First-principles data

According to DFT (PBEsol), the band of the symmetric Si-Cl stretch of Cl bonded to Si (mixed with the motion of the slab's own bonds; Si-Si stretch of Si bonded to two Cl and two Si; one mode per cell) at the reacting site after the step SiCl2(g) → SiCl2* (at the two atoms of one dimer (bare Si and bare Si)) on clean Si(001)-2×1 (2.4 nm² cell) (remark: the product may have lower forms; less sure, as it couples to atoms that were held) has a band position (harmonic approximation) of 395 cm^-1.